Simulation summary

ZrO2/SiO2 on Si(001), O atom (bonded to 1 Si at 1.61 Å and 2 Zr at 2.11 to 2.27 Å; 0.4 Å into the amorphous SiO2 from the SiO2/ZrO2 interface nearest the channel's lower face) in a stack / HSE06 ΔSCF (remark: atoms' shifts narrowly missed their lab check; one small model of the interface) / O 1s binding energy minus its mean inside the amorphous SiO2 on the top side of the channel -0.49 eV
gas-phase ion-pair formation e⁻ + Si(NMe2)3(OiPr) → Si(NMe2)2(OiPr)⁺ + NMe2⁻ + e⁻ / ωB97M-V//ωB97X-D3(BJ) (remark: not checked against measurements) / thermochemical reaction threshold ΔE(0 K) 8.97 eV
the aqueous cleavage of the Al-O bond of Al(OH)2(H2O)-OSi(OH)3 (a cluster model of a silicate of Al) by HF2⁻ with NH4⁺, 3 further explicit waters, etchant at 1 mol/L, its parts already together, a path on which the metal first binds the new group / ωB97M-V/SMD//B3LYP-D4 (remark: this method missed its lab check; the change with temperature is unreliable; the metal has fewer neighbors than in many solids, so may react far more easily than its film; the metal may hold too few waters; ωB97M-V's barriers on metals are below measured ones; forms with a further bridge, which can be much lower, were left out) / overall free-energy barrier ΔG‡ (80 °C, largest climb from the reactants or any earlier minimum) 59.5 kJ mol⁻¹ / log10 k (Eyring, per bond, k in s⁻¹, 80 °C, 1 M preassociated etchant) 4.1
reaction AlCpI2* → AlCpI* + I* on Al-terminated γ-TiAl(110) / r2SCAN+rVV10//rev-vdW-DF2 (remark: the same calculation in rev-vdW-DF2 missed its lab check; the barrier may be too low, as DFT didn't follow the whole path; the slab's lower magnetic state isn't used) / activation energy from the adsorbed reactant 0.86 eV / apparent activation barrier, referenced to the gas-phase reactant -1.02 eV